Crystal, Space group, System, Method, Result
hexagonal AgAl3Ge2Sc3, P-62m, -, PBEsol, DOS near E_F (about ±0.2 eV) 0.554 states/eV per atom; arithmetic mean of the Voigt and Reuss shear moduli 54.88 GPa; VRH Young's modulus 138.7 GPa; elastic stiffness c11 155.1 GPa; elastic stiffness c12 69.81 GPa; elastic stiffness c13 64.81 GPa
monoclinic Mo10W, C2/m, "(100) slab, 4.8 Å thick film", r2SCAN, DOS near E_F (about ±0.2 eV) 0.971 states/eV per atom
tetragonal Ca2MgSr2, I4/mmm, "(110) slab, 5.9 Å thick film", PBEsol, DOS near E_F (about ±0.2 eV) 1.218 states/eV per atom
tetragonal ordered YAs0.2Sb0.8, I4/mmm, -, HSE06, DOS near E_F (about ±0.2 eV) 0.073 states/eV per atom
Ag3Al7, -, "(110) slab, t_film ≈ 12 Å, surface ∥ parent {551}_cubic, outermost Al → Co", HSE06, DOS near E_F (about ±0.2 eV) 0.252 states/eV per atom; spin polarization ratio near the Fermi energy -1.74 %; largest local spin magnetic moment μ_spin 1.942 μ_B
hexagonal NSSc2, P63/mmc, -, r²SCAN+D3(BJ), DOS near E_F (about ±0.2 eV) 0.391 states/eV per atom
rhombohedral Fe2MnNi2, R-3m, -, r2SCAN, DOS near E_F (about ±0.2 eV) 0.766 states/eV per atom; spin polarization ratio near the Fermi energy -62.93 %; largest local spin magnetic moment μ_spin 3.710 μ_B
Mg4In3Ga2, C2/m, -, vdW-DF-C09, DOS near E_F (about ±0.2 eV) 0.410 states/eV per atom